Formula; Space group; System; Method; Remark; Isotropic ⁶⁹Ga hyperfine coupling a [MHz]; Axial ⁶⁹Ga hyperfine coupling b (A∥ = a + 2b) [MHz]
wurtzite GaN; P63mc; substitutional Zn on the Ga site paired with substitutional Mg on the Ga site (ZnGa–MgGa), charge 0, spin 1, about Cs symmetry, nucleus: Ga with 4 N at 1.92 to 1.95 Å, 1.92 Å from the atom with the most spin, mean of 2 alike; r2SCAN on HSE06 geometries; "probably depends on the cell's size; the isotropic part lacks core polarization; in a test radical the isotropic part was over 25% off the all-electron value"; -49.1; -0.50
monoclinic Ga2O3; -; substitutional Fe on the Ga site paired with substitutional Ca on the Ga site (FeGa–CaGa), charge +1, spin 3/2, on the Ga site with 6 O at a mean 2.00 Å and the Ga site with 6 O at a mean 2.00 Å, about C1 symmetry, nucleus: Ga with 6 O at 1.91 to 2.11 Å, 3.06 Å from the atom with the most spin; r2SCAN on HSE06 geometries; "the ground state is unsure; the isotropic part lacks core polarization; in a test radical the isotropic part was over 25% off the all-electron value"; 2.88; 0.87
zinc-blende GaAs; F-43m; antisite Ga on the As sublattice paired with substitutional B on the Ga site (GaAs–BGa), charge +1, spin 1/2, about Cs symmetry, nucleus: Ga with 4 As at 2.45 to 2.47 Å, 6.24 Å from the atom with the most spin, mean of 2 alike; HSE06 hybrid DFT; "probably depends on the cell's size; the isotropic part lacks core polarization"; 14.6; 6.39